B₄Mo₃W (Amm2) | r2SCAN | D(E_F) with spin-orbit interaction 0.42 per eV per atom
CrCoP (Pnma) | r2SCAN | electronic DOS at the Fermi energy 0.49 per eV per atom
Ge₃N₃Sc₄Ti₂ (C2/c) | r2SCAN | first-neighbor distance r(Ti–N) 2.10 Å | first-neighbor distance r(Sc–N) 2.22 Å | first-neighbor distance r(Ge–Ge) 2.70 Å
Ca₃In₇Ni₄ (C2/m) | r2SCAN | CIELAB lightness L* 82 | a* value 0.00 | CIE 1976 b* coordinate 5 | CIELAB chroma C* 5